Simulation summary

Q: What does transition-state theory on rev-vdW-DF2//r²SCAN+rVV10 give for the reaction CoCp(CO)2 → Co(C5H5)(CO)* + CO* (CoCp(CO)2 = dicarbonyl(cyclopentadienyl)cobalt) at a full inhibitor layer of acetic acid (bound by AcOH → C2H3O2* + ½ H2; 7.6 per nm²) on bare ruthenium(0001) (1.57 nm² cell, gas at 10 Pa) (remark: not checked against measurements; from a constrained structure, not a true saddle; its electronic state is in doubt; the inhibitors move aside, over an unknown barrier; with estimated vibrations)?
A: The log10(k/s⁻¹) from the adsorbed state at 250 °C is -54.6.

Task: estimate the RPBE//r²SCAN+rVV10 result for the reaction CoCp(CO)2 → Co(C5H5)(CO)* + CO (CoCp(CO)2 = dicarbonyl(cyclopentadienyl)cobalt) on TiN(111) terminated by a full O overlayer where the next N plane would sit, with one H per three O (0.93 nm² cell) (remark: not checked against measurements; a structure isn't fully relaxed).
Answer: final-state energy with products adsorbed, relative to reactants at infinite separation 2.29 eV and reaction energy for desorption of the gaseous product -0.14 eV

Q: What does rev-vdW-DF2//r²SCAN+rVV10 give for TaCl5 adsorbed on a full inhibitor layer of butanethiol (bound by BuSH → C4H9S* + ½ H2; 6.1 per nm²) on bare tungsten(110) (1.48 nm² cell) (remark: not checked against measurements)?
A: The E_ads of the molecule (negative = bound) is -0.60 eV.

Q: What does optB88-vdW//r²SCAN+rVV10 give for the reaction Ru(dmpd)2 → C14H21Ru* + H* (by C-H scission; Ru(dmpd)2 = bis(2,4-dimethylpentadienyl)ruthenium) at a full inhibitor layer of aniline (bound by aniline → C6H6N* + ½ H2; 5.4 per nm²), less one molecule per cell, on bare copper(111) (1.48 nm² cell) (remark: not checked against measurements; a product has no bond to the surface, and might desorb)?
A: The final-state energy with products adsorbed, relative to reactants at infinite separation is 0.87 eV.

Q: What does transition-state theory on r²SCAN+rVV10 give for the reaction F* + Hf(NEtMe)4 → NEtMe* + HfF(NEtMe)3 (Hf(NEtMe)4 = tetrakis(ethylmethylamido)hafnium) on HfO₂ (amorphous, 6.7 surface F per nm²) (1.19 nm² cell, gas at 10 Pa) (remark: this method missed its lab check on sticking probabilities; a higher saddle may lie on the way; crowded by its periodic images; one patch of a glass that a learned potential made; the product can fall back, so it assumes a further step that takes 1 s; the slab has a lower form)?
A: The log10 of the net rate per site in s⁻¹ at 150 °C, ignoring competing reactions is -3.9, the log10 of the net rate per site in s⁻¹ at 250 °C, ignoring competing reactions is -0.5, the log10 of the net rate per site in s⁻¹ at 350 °C, ignoring competing reactions is 3.1 and the log10 of the net rate per site in s⁻¹ at 450 °C, ignoring competing reactions is 3.9.

Task: estimate the transition-state theory on HSE06-D3(BJ)//r²SCAN+rVV10 result for the reaction O-[C3H9Si]* + Ni(dmap)2 → O-Ni(dmap)* + [C3H9Si]dmap (Ni(dmap)2 = bis(1-dimethylamino-2-propoxo)nickel) at a full inhibitor layer of (dimethylamino)trimethylsilane (bound by SiMe3(NMe2) + H* → SiC3H9* + C2H7N; 2.8 per nm²) on amorphous SiO₂ surface with an OH density of 4.1 nm⁻² (1.45 nm² cell, gas at 10 Pa) (remark: not checked against measurements; a higher saddle may lie on the way; crowded by its periodic images; one patch of a glass that a learned potential made; the slab has a lower form; with estimated vibrations).
Answer: Arrhenius activation energy of the surface reaction starting from the adsorbed state at 250 °C 2.75 eV and log10(k/s⁻¹) from the adsorbed state at 250 °C -16.7